Computed values

rev-vdW-DF2 gives an ordered monolayer of the phosphonic acid C10H6F17O3P (R-PO(OH)2 → RPO3H* + ½ H2, R = 1H,1H,2H,2H-perfluorodecyl) on bare Al(111) (2.42 molecules per nm², 1 per cell) (remark: this kind of calculation missed its lab check; such changes were mostly too negative; a thicker slab binds a little more weakly) a change in work function on coating of -0.07 eV.
optB88-vdW on rev-vdW-DF2 geometries gives an ordered monolayer of the thiol C6H6S (R-SH → RS* + H*, R = phenyl, H* on a surface anion) on clean wurtzite ZnO(101̄0) slab (3.98 × 10¹⁴ molecules/cm², 2 per cell) (remark: this kind of calculation missed its lab check; such changes were mostly too negative) a change in work function on coating (the step in the vacuum level, with no band bending) of -0.86 eV.